First-principles data

Calculations on the reaction H2O(g) → OH* + H* (dissociative adsorption; OH goes to the Si atom and H to the Ge atom) at the two atoms of one dimer (bare Si and bare Ge) on bare silicon (001) wafer surface, 2×1 reconstructed (2.36 nm² cell) with rev-vdW-DF2//r2SCAN+rVV10 (remark: not checked against measurements) yield an adsorption energy prior to reaction, negative for binding of -0.78 eV and a reaction energy ΔE, separated reactants → product of -1.93 eV. Calculations on the reaction SiHCl3(g) → SiCl3* + H* (dissociative adsorption) at two bonded surface atoms (bare Si and bare Si) on otherwise H-covered Si(110) (1.25 nm² cell) with HSE06-D3(BJ)//r2SCAN+rVV10 with a ωB97M-V cluster correction (remark: not checked against measurements) yield an adsorption energy prior to reaction, negative for binding of -0.48 eV and a reaction energy ΔE, separated reactants → product of -2.34 eV. With rev-vdW-DF2//r2SCAN+rVV10, we obtain for the ligand transfer O* + NbCl5 → O-NbCl4* + Cl*, which hands Cl to a top In atom (originally bonded to 5 O) on In2O3 (bixbyite), (111) surface, no adsorbates (1.78 nm² cell) (remark: not checked against measurements) a pre-reaction adsorption energy, negative for a bound state of -2.36 eV. Calculations on the reaction O-SiH(NMe2)2* + NH3 → O-SiH(NH2)(NMe2)* + HNMe2 (co-reactant's ligand exchange; following O-H* + SiH(NMe2)3 → O-SiH(NMe2)2* + HNMe2; the grafted Si is bonded to one O of the surface) on silanol-terminated SiO2(101) in the α-cristobalite structure, α_OH = 4.9 OH/nm² (single silanols only) (1.63 nm² cell) with RPBE//r2SCAN+rVV10 (remark: not checked against measurements) yield an adsorption energy prior to reaction, negative for binding of -0.33 eV, an E_rxn (separated products vs. separated reactants) of -0.24 eV, a ΔE_rxn from the separated reactants to the separated products, at the most favourable site found of -0.23 eV, a reaction energy excluding product desorption (separated reactants to adsorbed products) of -0.38 eV and a ΔE_des of the gaseous product of 0.14 eV. With r2SCAN+rVV10, we obtain for the reaction N-H* + MoO2Cl2 → N-MoO2Cl* + HCl (first ligand exchange) on GaN(10-10) with Ga-NH2 and N-H surface groups, one on each top Ga and N atom (0.99 nm² cell) (remark: not checked against measurements) an adsorption energy prior to reaction, negative for binding of -1.74 eV, an E_rxn (separated products vs. separated reactants) of -0.18 eV, a ΔE_rxn from the separated reactants to the separated products, at the most favourable site found of -0.52 eV, a reaction energy excluding product desorption (separated reactants to adsorbed products) of -1.72 eV and a ΔE_des of the gaseous product of 1.54 eV. With HSE06-D3(BJ)//r2SCAN+rVV10, we obtain for the reaction SiH4(g) → SiH3* + H* (dissociative adsorption) at the two atoms of one dimer (bare Ge and bare Ge) on Cl/Ge(001)-(2×1), Cl-covered everywhere but the reaction site (2.56 nm² cell) (remark: not checked against measurements; the adsorbed state is at another site) an adsorption energy prior to reaction, negative for binding of -0.82 eV. Calculations on the etch step *Pt + *OH + HF(g) → *Pt-F + H2O(g) (HF turning OH into H2O; once the site has reacted with 1 HF) on Pt(111), with a quarter layer of O in fcc hollows (2×2) (1.07 nm² cell) with r2SCAN+rVV10 (remark: not checked against measurements; its electronic state is in doubt) yield a pre-reaction adsorption energy, negative for a bound state of -0.51 eV, a reaction energy at infinite separation of both reactants and products of 0.50 eV, a ΔE (separated reactants → separated products, best site) of 0.40 eV, an E(adsorbed products) − E(separated reactants) of -0.97 eV and an energy change on desorption of the gaseous product of 1.47 eV. With HSE06-D3(BJ)//r2SCAN+rVV10, we obtain for the reaction Si2H6(g) → Si2H5* + H* (dissociative adsorption) at the two atoms of one dimer (bare Ge and bare Ge) on adsorbate-free Ge0.875Sn0.125(001)-(2×1) with its in-plane lattice constrained to that of Ge (−1.9%) (2.56 nm² cell) (remark: not checked against measurements; one random arrangement of the alloy) an adsorption energy prior to reaction, negative for binding of -0.74 eV and a reaction energy ΔE, separated reactants → product of -1.90 eV. With RPBE//r2SCAN+rVV10, we obtain for the etch step (*C)3SiH + Br(g) → (*C)3Si• + HBr(g) (Br• taking H) on (0001)-oriented 4H-SiC in which every outermost silicon atom carries one hydrogen atom (0.98 nm² cell) (remark: not checked against measurements; on the hexagonally stacked one of this polytype's two terraces; without the halogen atom's spin-orbit coupling) a pre-reaction adsorption energy (negative = favorable) of -0.30 eV and an energy of reaction for infinitely separated reactants and products of -0.14 eV. Calculations on the etch step CH3F(g) → CH3 (on 1 O) + F (on 2 Zn) (CH3F breaking its C-F bond) on ZnO(10-10) (wurtzite, P6_3mc, clean surface) (1.34 nm² cell) with RPBE//r2SCAN+rVV10 (remark: not checked against measurements) yield a pre-reaction adsorption energy (negative = favorable) of -0.03 eV and a ΔE (separated reactants → product) of -0.84 eV. Calculations on the reaction N-AlCl2* + NH3 → N-AlCl(NH2)* + HCl (co-reactant's ligand exchange; following N-H* + AlCl3 → N-AlCl2* + HCl; the grafted Al is bonded to one N and two NH2 of the surface) on AlN(10-10), with one NH2 on each top Al and one H on each top N (0.93 nm² cell) with HSE06-D3(BJ)//r2SCAN+rVV10 (remark: not checked against measurements) yield an adsorption energy prior to reaction, negative for binding of -0.52 eV, an E_rxn (separated products vs. separated reactants) of 1.11 eV, a reaction energy excluding product desorption (separated reactants to adsorbed products) of -0.16 eV and a ΔE_des of the gaseous product of 1.27 eV. Calculations on the ligand transfer F* + Si(CH3)4 → CH3* + SiF(CH3)3, which hands CH3 to a top Y atom (originally bonded to 3 O and 3 F) on surface-fluorinated bixbyite Y2O3(111) (F coverage: 3.1 atoms/nm²) (1.94 nm² cell) with HSE06-D3(BJ)//r2SCAN+rVV10 (remark: not checked against measurements) yield a pre-reaction adsorption energy, negative for a bound state of -0.59 eV, a reaction energy at infinite separation of both reactants and products of 1.33 eV, an E(adsorbed products) − E(separated reactants) of 0.14 eV and an energy change on desorption of the gaseous product of 1.18 eV. Calculations on the reaction O-H* + MoO2Cl2 → O-MoO2Cl* + HCl (first ligand exchange) on hydroxylated hexagonal La2O3(0001) with a surface OH concentration of 10.0 × 10¹⁴ cm⁻² (1.20 nm² cell) with ωB97M-V//r2SCAN+rVV10 (remark: not checked against measurements; a more strongly bound state lies off this path; other bonds change too) yield an adsorption energy prior to reaction, negative for binding of -2.80 eV. Calculations on the etch step *In + *OH + HCl(g) → *In-Cl + H2O(g) (HCl turning OH into H2O, with its Cl going to In) on amorphous InGaZnO4 with an OH coverage of 6.9 nm⁻² (1.16 nm² cell) with HSE06-D3(BJ)//r2SCAN+rVV10 (remark: not checked against measurements; one patch of a glass that a learned potential made; the surface is metastable, as it has a lower form) yield a pre-reaction adsorption energy, negative for a bound state of -0.47 eV, a reaction energy at infinite separation of both reactants and products of -1.16 eV, an E(adsorbed products) − E(separated reactants) of -1.59 eV and an energy change on desorption of the gaseous product of 0.43 eV. Calculations on the reaction O-H* + TaCl5 → O-TaCl4* + HCl (first ligand exchange) on hydroxylated m-HfO2(001) with 7.6 bridging OH groups per nm² (1.06 nm² cell) with r2SCAN+rVV10 (remark: not checked against measurements) yield an adsorption energy prior to reaction, negative for binding of -2.28 eV and a ΔE_rxn from the separated reactants to the separated products, at the most favourable site found of -1.95 eV. Calculations on the reaction GeH4(g) + Cl* → H* + GeH3Cl(g) (exchange with a surface group; the two bonds swap partners) at a surface Sn atom next to Ge on chlorine-covered germanium (001) 2×1 surface (2.56 nm² cell) with ωB97M-V//r2SCAN+rVV10 (remark: not checked against measurements) yield an adsorption energy prior to reaction, negative for binding of -0.24 eV, an E_rxn (separated products vs. separated reactants) of 0.12 eV, a reaction energy excluding product desorption (separated reactants to adsorbed products) of -0.23 eV and a ΔE_des of the gaseous product of 0.34 eV. Calculations on the etch step NF3(g) → F (on 1 Re) + NF2 (on 1 Re) (NF3 breaking its N-F bond) on bare Re(0001) (1.05 nm² cell) with r2SCAN+rVV10 (remark: not checked against measurements) yield a pre-reaction adsorption energy, negative for a bound state of -0.60 eV and a ΔE_rxn (separated reactants → product) of -3.12 eV. Calculations on the reaction RuCp2 → Ru(C5H5)* + C5H5* (dissociative adsorption) on Ru(0001)-(2×2)-O surface (0.25 ML, hcp sites) (1.01 nm² cell) with r2SCAN+rVV10 (remark: not checked against measurements) yield an adsorption energy prior to reaction, negative for binding of -1.10 eV, a reaction energy ΔE, separated reactants → product of -1.01 eV and a ΔE_rxn from the separated reactants to the product, at the most favourable site found of -2.25 eV. With ωB97M-V//r2SCAN+rVV10, we obtain for the reaction NH2* + H2S → SH* + NH3 (surface group's replacement) on (10-10) surface of β-Si3N4 covered by 4.5 NH2 and 4.5 NH per nm² (1.32 nm² cell) (remark: not checked against measurements) an adsorption energy prior to reaction, negative for binding of -0.38 eV, an E_rxn (separated products vs. separated reactants) of 0.26 eV, a ΔE_rxn from the separated reactants to the separated products, at the most favourable site found of 0.19 eV, a reaction energy excluding product desorption (separated reactants to adsorbed products) of -0.11 eV and a ΔE_des of the gaseous product of 0.37 eV. With HSE06-D3(BJ)//r2SCAN+rVV10, we obtain for the reaction AsH3(g) → AsH2* + H* (dissociative adsorption; AsH2 goes to the Ga atom and H to the Si atom) at the two atoms of one dimer (bare Si and bare Ga) on bare silicon (001) wafer surface, 2×1 reconstructed (2.36 nm² cell) (remark: not checked against measurements; the adsorbed state is at another site) an adsorption energy prior to reaction, negative for binding of -1.09 eV. Calculations on the etch step NF3(g) → 2 F (each on 1 W) + NF (on 1 O) (NF3 breaking its N-F bond) on clean m-WO3(001) (1.08 nm² cell) with HSE06-D3(BJ)//r2SCAN+rVV10 (remark: not checked against measurements) yield a pre-reaction adsorption energy, negative for a bound state of -0.34 eV and a ΔE_rxn (separated reactants → product) of -1.44 eV. Calculations on the reaction BH3(g) → BH2* + H* (dissociative adsorption) at the two atoms of one dimer (bare Si and bare Si) on adsorbate-free Si(001)-2×1 with one As atom on the nearest crystallographically similar top site not bonded to the site (2.36 nm² cell) with rev-vdW-DF2//r2SCAN+rVV10 (remark: not checked against measurements) yield an adsorption energy prior to reaction, negative for binding of -1.98 eV and a reaction energy ΔE, separated reactants → product of -1.98 eV. With RPBE//r2SCAN+rVV10, we obtain for the reaction HfCl4 → HfCl3* + Cl* (dissociative adsorption) on RuO2(110) clean surface (1.18 nm² cell) (remark: not checked against measurements; its electronic state is in doubt; r2SCAN+rVV10's magnetism here may be an artefact) an adsorption energy prior to reaction, negative for binding of -1.10 eV, a reaction energy ΔE, separated reactants → product of -0.98 eV and a ΔE_rxn from the separated reactants to the product, at the most favourable site found of -1.83 eV. Calculations on the reaction Ga(CH3)3(g) → Ga(CH3)2* + CH3* (dissociative adsorption; Ga(CH3)2 goes to the P atom and CH3 to the In atom) at two bonded surface atoms (bare In and bare P) on clean InP(110) (1.47 nm² cell) with HSE06-D3(BJ)//r2SCAN+rVV10 (remark: not checked against measurements) yield an adsorption energy prior to reaction (negative values indicate binding) of -1.35 eV and a product energy relative to the isolated reactants of -1.45 eV.